According to r2SCAN, a (1 0 2̄) slab of Sn₃(PO₄)₂ [P2₁/c, no. 14] (O termination above O and 2 Sn) has a surface energy γ of 0.2 J m-2.